Calculated properties

Q: What does HSE06 give for BaPtF6 (space group R-3)?
A: The high-frequency dielectric constant ε_∞ is 2.63, the refr. index is 1.62, the birefringence magnitude is 0.070, the below-gap reflectance is 0.056 and the clamped-ion polarisability is 9.56 Å³ per formula unit.

Q: What does r2SCAN + SOC give for electrons in Cd2Sn2SbP3 (space group C2) (remark: The undoped crystal's own electrons and holes change the coefficient by 10 μV/K or more up to 10¹⁸ per cm³ at 900 K, and the second set's often at heavier doping and lower temperature too. Those values hang on the gap, and on giving electrons and holes the same relaxation time. r2SCAN usually makes a gap too narrow. HSE06 gives these bands a gap of 0.79 eV)?
A: The Seebeck coefficient S at T = 300 K and doping concentration 1e+18 cm⁻³ is -144 uV/K and the Seebeck coefficient S at T = 300 K and doping concentration 1e+19 cm⁻³ is -48 uV/K.

Q: What does r2SCAN+rVV10 give for tetragonal Ba4Fe2S4I5 (space group I4/m) (T = 300 K)?
A: The phonon frequency below which 50% of the heat is carried is 39 cm^-1 and the phonon frequency below which 90% of the heat is carried is 156 cm^-1.

Q: What does r2SCAN give for orthorhombic strontium magnesium sulfide Sr2MgS3 (space group Pnma)?
A: The Frohlich constant for electrons is 1.99, the electron polaron binding energy is 70 meV, the effective mass of the electron polaron is 0.72 m_0, the α_h is 2.78, the hole polaron binding energy is 100 meV and the m_pol (holes) is 1.9 m_0.

Q: What does r2SCAN give for rhombohedral molybdenum hemicarbide (space group R-3m)?
A: The intrinsic resistivity at 300 K is 14.0 μΩ cm.
In the lab, Mo2C (hexagonal, P63/mmc) shows a resistivity of 97.5 μΩ cm.

Task: estimate the PBEsol + SOC result for L12 LaTl3 (space group Pm-3m).
Answer: temperature coefficient of resistivity at 300 K 0.34 % per K, electrical resistivity at 77 K 8.7 μΩ cm, 8 nm wire resistivity at 300 K along the best of three axes 58 μΩ cm, current-weighted carrier mean free path ℓ (300 K) 4.6 nm, transport relaxation time τ_tr (Drude model, 300 K) 6.0 fs and carrier thermal conductivity at 300 K according to the Wiedemann–Franz law 19 W/(m·K)

Q: What does r2SCAN + SOC give for tetragonal Sr4BiNTe (space group I4mm) (remark: The undoped crystal's own electrons and holes change the coefficient by 10 μV/K or more up to 10¹⁸ per cm³ at 900 K, and the second set's often at heavier doping and lower temperature too. Those values hang on the gap, and on giving electrons and holes the same relaxation time. r2SCAN usually makes a gap too narrow. HSE06 gives these bands a gap of 0.94 eV)?
A: The ratio of electrical conductivity to relaxation time at 600 K without doping is 0.0028 ×10¹⁸ per Ω m s and the ratio of electrical conductivity to relaxation time at 900 K without doping is 0.054 ×10¹⁸ per Ω m s.

Q: What does r2SCAN+rVV10 give for rhombohedral germanium monophosphide (space group R-3m)?
A: The average phonon frequency of the Ge atoms is 193 cm^-1 and the average phonon frequency of the P atoms is 290 cm^-1.